Calculated properties

Within a learned potential, on slabs that it relaxed and DFT didn't, K2BeSnSe4 [I-42m] is found to have a mean surface energy of the equilibrium shape, from slabs that a learned potential relaxed and DFT didn't of 0.39 J/m², a share of the equilibrium shape on its main form of face, from slabs that a learned potential relaxed and DFT didn't of 51 %, a flatness of the equilibrium shape, from slabs that a learned potential relaxed and DFT didn't of 1, an elongation of the equilibrium shape, from slabs that a learned potential relaxed and DFT didn't of 1.85 and a sphericity of the equilibrium shape, from slabs that a learned potential relaxed and DFT didn't of 0.89.